formula  space group  system  theory  remark  calculated band gap [eV]
URh2Ga2  #69  -  HSE06  -  0.00
C10H6As4S4  Fmmm  -  rVV10  -  0.18
Rb2Sn2AsBi  #156  -  PBEsol  doubtful: the gap is so narrow that the bands may be crossed or inverted  0.11
B4NP2As  #156  at 7.5 GPa  HSE06  -  0.63